DFT results

Q: What does r²SCAN give for Cs₃FH₂ [Immm, orthorhombic] ((001) in-plane biaxial strain of -0.75%)?
A: The εs is 8.8.

Task: estimate the MACE-MPA-0 (machine-learned potential) result for Ba₃InN [Pm-3m, cubic].
Answer: volume per atom 36.5 Å3/atom

Task: estimate the MS-PBEl result for F₆HgRb₂ [Fm-3m, cubic] (remark: doubtful: a missing or small moment may come from starting with too little spin, or none).
Answer: mean density of states in a window of roughly ±0.2 eV centred on EF 1.100 states/eV per atom

Q: What does HISS give for H₆LaNaRu [F-43m, cubic]?
A: The computed direct band gap is 4.534 eV.

Q: What does GGA-PBEsol give for Ag₄C₂O₅S [Pm, monoclinic]?
A: The K0 is 50 GPa.

Q: What does GGA-PBEsol give for F₆FeMg [R-3, rhombohedral] ((0001) in-plane biaxial strain of +1.6%)?
A: The highest spin magnetic moment among all atomic sites is 3.164 μ_B.

Q: What does GGA-PBEsol give for HgS₂Se₂Zn₃ [Amm2, orthorhombic]?
A: The volume per atom is 22.2 Å3/atom.

Q: What does HSE06 give for C54 Ge₂Ti [Fddd, orthorhombic] (-1% axial strain in the [001] direction)?
A: The computed bandgap is 0.00 eV.
In the lab, unstrained Ge2Ti (Fddd) shows a band gap of 0 eV (metallic, no gap).

Q: What does bond-order (force field) give for Cd₅Se₃Te₂ [Imm2, orthorhombic] ((010) in-plane biaxial strain of -1.6%)?
A: The ΔE vs. the undeformed cell is 3.388 meV per atom and the average in-plane stress (σxx + σyy)/2 (tensile > 0) is -1.142 GPa.

Q: What does GGA-PBEsol give for Cl₆KLiPd [P312, trigonal]?
A: The volume per atom is 26.2 Å3/atom.

Task: estimate the HSE06 result for Ge₂Nb₂TiY [P4mm, tetragonal].
Answer: mean density of states in a window of roughly ±0.2 eV centred on EF 0.580 states/eV per atom

Q: What does SOGGA give for CaH₂MgN₂ [Pnnm, orthorhombic]?
A: The average ε∞ is 5.127 and the mean long-wavelength refractive index is 2.264.

Task: estimate the r²SCAN result for MgSiN2 [P3m1] (on the lattice of MgGeN2).
Answer: average nearest-neighbor distance ⟨dNN⟩ 1.820 Å and mean radius of the first coordination shell around the silicon site 1.653 Å

Q: What does r2SCAN+rVV10 give for SiSn [Pmna, orthorhombic]?
A: The mean density of states in a window of roughly ±0.2 eV centred on EF is 0.076 states/eV per atom.

Task: estimate the SevenNet-0 (machine-learned potential) result for CdMgS₅Zn₃ [R3m, rhombohedral].
Answer: volume per atom 21.9 Å3/atom

Task: estimate the HSEsol result for AsGa₂In₂Sb₃ [P-4m2, tetragonal].
Answer: computed bandgap 0.35 eV